| Crystal | System | Method | Remark | Result |
|---|---|---|---|---|
| HfO2/SiO2 on Si(001) | O atom (bonded to 2 Si at 1.60 to 1.68 Å with an angle of 146°; 2.5 Å from the defect's centre; at the Si/SiO2 interface at the channel's upper face) at interstitial H (charge +1; 0.9 Å into the Si from the Si/SiO2 interface at the channel's upper face) in a stack | HSE06 ΔSCF | atoms' shifts narrowly missed their lab check; one small model of the interface | ΔBE of O 1s (reference: mean line inside the a-SiO2 on top of the channel, defect absent) -0.03 eV |
| amorphous In-Zn oxide (In:Zn = 1:5) | O atom (of those within 4 Å) whose 1s level changes most at an O vacancy (charge 0) | HSE06 ΔSCF on r2SCAN geometries | not checked against measurements; a learned potential made the glass; some sites may ionize in a larger cell; some sites include a lasting rearrangement of the glass | avg. ΔBE(O 1s) (24 sites, vs. mean O BE of the defect-free film) -0.04 eV; O 1s core-level binding energy shift relative to the O average in the defect-free film (minimum over 24 sites) -0.66 eV; shift in O 1s core-electron binding energy (ΔCEBE) from the O average of the film without defects, maximum of 24 sites 0.58 eV; site-to-site variation (1σ) in the O 1s core-level shift across 24 sites 0.35 eV; average O 1s BE shift for the 9 sites with 1 In and 3 Zn nearest neighbors (vs. the O mean in the defect-free film) -0.02 eV; mean O 1s core-level binding-energy shift over the 8 sites bonded to 4 Zn (relative to the O mean in the defect-free film) 0.10 eV |